amorphous HfO₂ with 6.7×10¹⁴ OH/cm², reaction Hf(NEtMe)4 → Hf(NEtMe)3* + NEtMe* (Hf(NEtMe)4 = tetrakis(ethylmethylamido)hafnium), 1.19 nm² cell, gas at 10 Pa by transition-state theory on optB88-vdW//r²SCAN+rVV10 (remark: r2SCAN+rVV10 missed its lab check on sticking probabilities; crowded by its periodic images; includes a rearrangement of the surface; one patch of a glass that a learned potential made; with estimated vibrations) → lg(k/s⁻¹) for the reaction starting from the adsorbed state, 250 °C -0.5
clean (110) facet of W, W(CO)6 adsorbed on a full inhibitor layer of aniline (bound by aniline → C6H6N* + ½ H2; 2.7 per nm²), 1.48 nm² cell by rev-vdW-DF2//r²SCAN+rVV10 (remark: not checked against measurements) → energy change on adsorption of the intact molecule (negative if bound) -0.50 eV
bare TiN(100) slab, reaction [C6H6N]* + TiI4 → I* + [C6H6N]TiI3* at a full inhibitor layer of aniline (bound by aniline → C6H6N* + ½ H2; 4.5 per nm²), 1.78 nm² cell by r²SCAN+rVV10 (remark: not checked against measurements; a product has no bond to the surface, and might desorb; other bonds change too) → E(adsorbed products) − E(separated reactants) 0.11 eV
clean (111) facet of Cu, bis(cyclopentadienyl)dimethylhafnium adsorbed on a full inhibitor layer of acetylacetone (enol) (bound by Hacac → C5H7O2* + ½ H2; 2.7 per nm²), less one molecule per cell,, 1.48 nm² cell by r²SCAN+rVV10 (remark: not checked against measurements) → energy change on adsorption of the intact molecule (negative if bound) -1.02 eV